Calculated properties

Task: estimate the transition-state theory on r²SCAN+rVV10 result for the reaction Ru(EtCp)2 → C14H17Ru* + H* (by C-H scission; Ru(EtCp)2 = bis(ethylcyclopentadienyl)ruthenium) at a full inhibitor layer of (3-aminopropyl)triethoxysilane (bound by APTES → SiC9H22NO3* + ½ H2; 1.3 per nm²), less one molecule per cell, on bare Ru(0001) (1.57 nm² cell, gas at 10 Pa) (remark: not checked against measurements; a higher saddle may lie on the way; with estimated vibrations).
Answer: Arrhenius E_a of the reaction from the adsorbed state at 250 °C 0.23 eV, log10 of the prefactor of the reaction from the adsorbed state in s⁻¹ at 250 °C 13.1, common logarithm of the forward reaction rate coefficient (per second, from the adsorbed state) at 250 °C 10.9, log10 of the backward rate constant (s⁻¹) at 250 °C 7.0 and log10 γ (γ = reaction probability per collision) at 250 °C 0.0

Q: What does transition-state theory on ωB97M-V//r²SCAN+rVV10 give for the reaction Ru(dmbd)(CO)3 → Ru(dmbd)(CO)2* + CO (Ru(dmbd)(CO)3 = tricarbonyl(2,3-dimethylbutadiene)ruthenium) on amorphous Al2O3 with 7.2 F per nm² (1.11 nm² cell, gas at 10 Pa) (remark: r2SCAN+rVV10 missed its lab check on sticking probabilities; one patch of a glass that a learned potential made; the slab has a lower form)?
A: The Arrhenius E_a of the reaction from the adsorbed state at 250 °C is 1.34 eV, the common logarithm of the forward reaction rate coefficient (per second, from the adsorbed state) at 250 °C is 0.8, the log10 of the backward rate constant (s⁻¹) at 250 °C is 9.8 and the log10 γ (γ = reaction probability per collision) at 250 °C is -7.6.

Q: What does transition-state theory on optB88-vdW//r²SCAN+rVV10 give for the reaction Mo(CO)6 → Mo(CO)5* + CO* at a full inhibitor layer of trichloro(propyl)silane (bound by Si(nPr)Cl3 → SiC3H7Cl2* + Cl*; 1.7 per nm²), less one molecule per cell, on bare TiN(100) (1.78 nm² cell, gas at 10 Pa) (remark: not checked against measurements; its electronic state is in doubt; with estimated vibrations)?
A: The Arrhenius E_a of the reaction from the adsorbed state at 250 °C is 0.94 eV, the common logarithm of the forward reaction rate coefficient (per second, from the adsorbed state) at 250 °C is 4.0, the log10 of the backward rate constant (s⁻¹) at 250 °C is 11.3 and the log10 of the forward turnover frequency in s⁻¹ at 250 °C, neglecting the reverse reaction is 2.2.

Task: estimate the transition-state theory on rev-vdW-DF2//r²SCAN+rVV10 result for the reaction MoCl5 → MoCl4* + Cl* on fluorine-functionalized amorphous HfO2 at a coverage of 6.7 F/nm² (1.19 nm² cell, gas at 10 Pa) (remark: this method missed its lab check on sticking probabilities; a lower path may exist; one patch of a glass that a learned potential made; the slab has a lower form).
Answer: Arrhenius E_a of the reaction from the adsorbed state at 250 °C 0.14 eV, common logarithm of the forward reaction rate coefficient (per second, from the adsorbed state) at 250 °C 10.9, log10 of the backward rate constant (s⁻¹) at 250 °C 7.0 and log10 of the forward turnover frequency in s⁻¹ at 250 °C, neglecting the reverse reaction 4.1

Task: estimate the transition-state theory on ωB97M-V//r²SCAN+rVV10 result for the reaction Ru(tmm)(CO)3 → Ru(tmm)(CO)2* + CO (Ru(tmm)(CO)3 = tricarbonyl(trimethylenemethane)ruthenium) at a full inhibitor layer of (dimethylamino)trimethylsilane (bound by SiMe3(NMe2) + H* → SiC3H9* + C2H7N; 2.5 per nm²) on α-cristobalite SiO2(101) surface with a single-silanol density of 4.9 nm⁻² (1.63 nm² cell, gas at 10 Pa) (remark: not checked against measurements; with estimated vibrations).
Answer: Arrhenius E_a of the reaction from the adsorbed state at 250 °C 2.37 eV, common logarithm of the forward reaction rate coefficient (per second, from the adsorbed state) at 250 °C -9.2, log10 of the backward rate constant (s⁻¹) at 250 °C 7.4 and log10 γ (γ = reaction probability per collision) at 250 °C -22.8

Q: What does transition-state theory on r²SCAN+rVV10 give for the reaction Hf(NMe2)4 → C8H23HfN4* + H* (by C-H scission; Hf(NMe2)4 = tetrakis(dimethylamido)hafnium) at a full inhibitor layer of butanal (bound by butanal → C4H7O* + ½ H2; 5.4 per nm²), less one molecule per cell, on Pt(111) (clean surface) (1.67 nm² cell, gas at 10 Pa) (remark: not checked against measurements; the reference layer relaxed to a lower form; with estimated vibrations)?
A: The Arrhenius E_a of the reaction from the adsorbed state at 250 °C is 0.77 eV, the log10 of the prefactor of the reaction from the adsorbed state in s⁻¹ at 250 °C is 9.2, the common logarithm of the forward reaction rate coefficient (per second, from the adsorbed state) at 250 °C is 1.8 and the log10 γ (γ = reaction probability per collision) at 250 °C is -10.7.

Q: What does transition-state theory on r²SCAN+rVV10 give for the reaction HfCl4 → HfCl3* + Cl* at a full inhibitor layer of (dimethylamino)trimethylsilane (bound by SiMe3(NMe2) → SiC5H14N* + ½ H2; 1.9 per nm²), less one molecule per cell, on bare cubic-phase TaN(100) with a distortion (1.54 nm² cell, gas at 10 Pa) (remark: not checked against measurements; its electronic state is in doubt; the ideal slab's distortion is peculiar to this cell; with estimated vibrations)?
A: The Arrhenius E_a of the reaction from the adsorbed state at 250 °C is 0.55 eV, the log10 of the prefactor of the reaction from the adsorbed state in s⁻¹ at 250 °C is 13.1, the common logarithm of the forward reaction rate coefficient (per second, from the adsorbed state) at 250 °C is 7.8, the log10 of the backward rate constant (s⁻¹) at 250 °C is 8.4 and the log10 of the forward turnover frequency in s⁻¹ at 250 °C, neglecting the reverse reaction is 4.1.

Task: estimate the transition-state theory on rev-vdW-DF2//r²SCAN+rVV10 result for the reaction Ru(cymene)(chd·H)* + H2 → RuH(cymene)(chd·H)* + H* (with that H on an atom that held the fragment) on hydroxylated monoclinic ZrO2(-111), with 4.5 bridging OH per nm², carrying the product of O-H* + Ru(cymene)(chd) → O-Ru(cymene)(chd·H)* (1.33 nm² cell, gas at 10 Pa) (remark: not checked against measurements; a lower path may exist; with estimated vibrations).
Answer: Arrhenius E_a of the reaction from the adsorbed state at 250 °C 0.79 eV, common logarithm of the forward reaction rate coefficient (per second, from the adsorbed state) at 250 °C 5.0, log10 of the backward rate constant (s⁻¹) at 250 °C 7.9 and log10 of the forward turnover frequency in s⁻¹ at 250 °C, neglecting the reverse reaction -4.1

Q: What does transition-state theory on r²SCAN+rVV10 give for the reaction Ru(tmm)(CO)3 → C7H5O3Ru* + H* (by C-H scission; Ru(tmm)(CO)3 = tricarbonyl(trimethylenemethane)ruthenium) at a full inhibitor layer of aniline (bound by aniline → C6H6N* + ½ H2; 3.0 per nm²) on Rh(111) (clean surface) (0.99 nm² cell, gas at 10 Pa) (remark: not checked against measurements; r2SCAN+rVV10's magnetism here may be an artefact; with estimated vibrations)?
A: The Arrhenius E_a of the reaction from the adsorbed state at 250 °C is 1.74 eV, the log10 of the prefactor of the reaction from the adsorbed state in s⁻¹ at 250 °C is 11.3, the common logarithm of the forward reaction rate coefficient (per second, from the adsorbed state) at 250 °C is -5.4, the log10 of the backward rate constant (s⁻¹) at 250 °C is 8.5 and the log10 γ (γ = reaction probability per collision) at 250 °C is -16.3.

Task: estimate the transition-state theory on r²SCAN+rVV10 result for the reaction [C5H7O2]* + Mo(C6H6)2 → [C5H7O2]Mo(C6H6)* + C6H6 at a full inhibitor layer of acetylacetone (enol) (bound by Hacac + NH2* → C5H7O2* + NH3; 3.4 per nm²), less one molecule per cell, on amorphous Si3N4 with 4.3 NH2 and 4.3 NH per nm² (1.16 nm² cell, gas at 10 Pa) (remark: not checked against measurements; from a constrained structure, not a true saddle; its edge-sharing tetrahedra may be unusually reactive; one patch of a glass that a learned potential made; the slab has a lower form; with estimated vibrations).
Answer: Arrhenius E_a of the reaction from the adsorbed state at 250 °C 1.26 eV, log10 of the prefactor of the reaction from the adsorbed state in s⁻¹ at 250 °C 12.2 and common logarithm of the forward reaction rate coefficient (per second, from the adsorbed state) at 250 °C 0.1

Q: What does transition-state theory on r²SCAN+rVV10 give for the reaction [C7H15F3NSi]* + MoCl5 → Cl* + [C7H15F3NSi]MoCl4* at a full inhibitor layer of (dimethylamino)dimethyl(3,3,3-trifluoropropyl)silane (bound by SiMe2(C2H4CF3)(NMe2) → SiC7H15NF3* + ½ H2; 2.0 per nm²) on Mo(110) (clean surface) (1.54 nm² cell, gas at 10 Pa) (remark: not checked against measurements; from a constrained structure, not a true saddle; the adsorbed precursor is ionized, so this holds only at about one per cell; the top may be a constrained point on the way into the layer; with estimated vibrations)?
A: The Arrhenius E_a of the reaction from the adsorbed state at 400 °C is 0.64 eV, the log10 of the prefactor of the reaction from the adsorbed state in s⁻¹ at 400 °C is 12.2 and the common logarithm of the forward reaction rate coefficient (per second, from the adsorbed state) at 400 °C is 7.4.

Q: What does transition-state theory on r²SCAN+rVV10 give for the reaction [C4H3S]* + Ru(tmm)(CO)3 → [C4H3S]Ru(tmm)(CO)2* + CO (Ru(tmm)(CO)3 = tricarbonyl(trimethylenemethane)ruthenium) at a full inhibitor layer of thiophene (bound by thiophene → C4H3S* + ½ H2; 4.7 per nm²), less one molecule per cell, on Cu(111) (clean surface) (1.48 nm² cell, gas at 10 Pa) (remark: not checked against measurements; an unconfirmed saddle; with estimated vibrations)?
A: The Arrhenius E_a of the reaction from the adsorbed state at 250 °C is 1.87 eV, the log10 of the prefactor of the reaction from the adsorbed state in s⁻¹ at 250 °C is 12.6, the common logarithm of the forward reaction rate coefficient (per second, from the adsorbed state) at 250 °C is -5.4, the log10 of the backward rate constant (s⁻¹) at 250 °C is 7.2 and the log10 γ (γ = reaction probability per collision) at 250 °C is -18.8.